DFT results

β-gallium(III) oxide, v(Ga)-F(O), CN(Ga site) = 4 O at 1.84 Å on average, CN(O site) = 3 Ga at 1.91 Å on average, total moment 3 μ_B in the +1 charge state and 2 μ_B in the 0 charge state, using the metastable structure of the +1 charge state / DFT-r2SCAN (remark: one charge would lose its carrier to a band; this method missed its lab check) / (1+/0) thermodynamic transition level above the valence band edge -0.07 eV / (1+/0) thermodynamic transition level below the conduction band edge 3.09 eV
clean Al(111) single-crystal surface, ordered monolayer of the phosphonic acid C18H39O3P (R-PO(OH)2 → RPO3H* + ½ H2, R = octadecyl), molecules packed at 4.15 per nm², 2 to a cell / rev-vdW-DF2 (remark: not checked against measurements; a thicker slab binds a little more weakly) / monolayer formation energy per molecule from the uncoated substrate and the vapor (negative values favorable) -3.86 eV / SAM formation energy per area vs the unfunctionalized surface and gas-phase precursor (favorable when negative) -16.0 eV/nm²